[r2SCAN] CrWF6 in P312: μ_0M (r2SCAN) = 0.00 T
[r²SCAN+rVV10] cubic Mg3NiO4 in Pm-3m: volume per atom = 9 Å³/atom
[PBEsol+DMFT at 600 K with a fixed double counting, paramagnetic] hexagonal Ti2Fe3Si in P6_3/mmc, double counting: fixed, kelvin: 600: paramagnetic DMFT band gap = 0.0 eV, DFT+DMFT mass enhancement factor = 2.2, Sommerfeld coefficient γ per formula unit from DMFT = 80.1 mJ/(mol K²), largest long-lived local moment along one axis in paramagnetic DMFT = 0.9 Bohr magnetons, maximum root-mean-square z component of the instantaneous local moment in DMFT = 1.94 Bohr magnetons
[r2SCAN] orthorhombic LuFeAl2 in Cmcm: crystal density = 6.78 g/cm^3, E_compound − E_competing phases = 90 meV per atom, E_coh = 4.37 eV/atom, DOS at E_F = 0.55 per eV per atom
[r²SCAN+U] orthorhombic Cs2CoO3 in Cmcm: calculated E_g (direct) = 1.79 eV
[r2SCAN] NaAgI2 in R-3m: magnetic moment = 0.0 Bohr magnetons per atom
[r²SCAN+U, with Eu²⁺ and U = 5 eV] monoclinic Eu2H3S3Cl in Pm: position of the lowest unoccupied 4f level (r2SCAN+U) = 11.2 eV, position of the highest occupied 4f level (r2SCAN+U) = 1.0 eV
[a test of r²SCAN+U's magnetic order (no splitting calculated)] tetragonal FeReO4 in I4_1md: mean altermagnetic spin-splitting energy calculated with the HSE06 hybrid functional = 0.000 eV
[r²SCAN+rVV10] cubic Y4C3 in I-43d: volume per atom = 17 Å³/atom
[r2SCAN] tetragonal Fe2NiIr in P4/mmm: volume per atom = 13 Å³/atom
[r2SCAN] trigonal Li4Sc2P3Cl in P-3m1: B_0 = 46 GPa
[PBE] cubic rubidium auride in Pm-3n: calculated E_g (direct) = 3.17 eV